DFT results

An ultrathin sheet of GeSb2Se2Te2 (uniaxially strained by +1.5% along a shortest lattice vector) was studied in WC, where its calculated smallest direct gap equals 0.707 eV.

Within PBE0, LiBiZr2Se6 (Pmm2) (at 1.5 GPa) is found to have a calculated smallest direct gap of 2.349 eV.

Within HSE06, orthorhombic Ba4Ti2PtO10 (Cmce) (+3% axial strain along [010] at fixed cross-section) is found to have a calculated smallest direct gap of 3.694 eV.

monoclinic BaSr7Zn4S12 (Pm) was studied in HSE06@PBE, where its calculated smallest direct gap equals 3.403 eV.

monoclinic WSTe (Cm) was studied in HSE06, where its calculated smallest direct gap equals 1.876 eV.

Within HSE06@PBE, GeSiO4 (P21212) (+2.4% biaxial strain in the (100) plane, other dimensions held) is found to have a calculated smallest direct gap of 4.340 eV.

Sr2TlAsI2 (P-6m2) (+1.5% biaxial strain in the (0001) plane) was studied in HSE06, where its calculated smallest direct gap equals 1.181 eV.

In the lab, Ga0.5In0.5P (alloy, F-43m) shows a band gap of 1.9 eV (298 K, direct, random alloy (disordered Ga/In)). Within PBE0, CuAu-ordered InGaP2 (P-4m2) is found to have a calculated smallest direct gap of 2.261 eV.

Experiment gives unstrained WO3 (P21/c) a smallest direct gap of 3.5 eV (direct optical gap, photoelectrochemical). WO3 (P-421m) (+1.5% biaxial strain in the (001) plane) was studied in PBE, where its calculated smallest direct gap equals 1.719 eV.

PbCdSe2 (P3m1) was studied in HSE06@PBE, where its calculated smallest direct gap equals 2.240 eV.

Within PBEsol, CsSr2AsCl2 (P-6m2) is found to have a calculated smallest direct gap of 0.480 eV.

orthorhombic Hf2ZrTiO8 (Cmmm) (ε_biax = +2.4% in the (010) plane) was studied in r²SCAN+rVV10, where its calculated smallest direct gap equals 2.919 eV.

Within HSE06@PBE, monoclinic HfZrS2Se2 (Pm) (under uniaxial strain of +0.8% in the [010] direction) is found to have a calculated smallest direct gap of 1.467 eV.

monoclinic hafnium titanate (P21/c) was studied in GLLB-SC, where its calculated smallest direct gap equals 4.174 eV.

Within PBE, monoclinic BaHg2Si2Se7 (Pc) is found to have a calculated smallest direct gap of 1.083 eV.

YbH2 (Pnma) (-1% uniaxial strain along [100]) was studied in HSE06 (remark: 4f levels left out), where its calculated smallest direct gap equals 4.998 eV.